First-principles data

With r2SCAN meta-GGA, we obtain for C14 VBe2 in P63/mmc a root mean square Fermi velocity of 2.38 10⁵ m/s.

Calculations on Ta₃HfC₄ in No. 166 with r2SCAN meta-GGA yield a root mean square Fermi velocity of 7.55 10⁵ m/s, a plasma frequency along the a axis of 6.23 eV, a plasma frequency ωp along b of 6.23 eV and a plasma frequency along the c axis of 5.65 eV.